We ran r²SCAN on Ra2LaPtO6 [Fm-3m] and found that its unscreened Drude plasma frequency ħω_p is 1.36 eV, its lowest plasmon energy is 0.73 eV, its transparency window width above the plasmon energy is 0.28 eV, its solar absorptance of an opaque sample is 85 %, its daylight transmittance of a 10 nm film is 90 % and its mean interband ε″ (800–2500 nm) is 1.2.